1. LiMg2BTe4 (I-42m, no. 121): B3LYP formation energy -0.7 eV per atom
2. K3VO3 (C2/m, no. 12): r2SCAN+U bulk modulus B0 43 GPa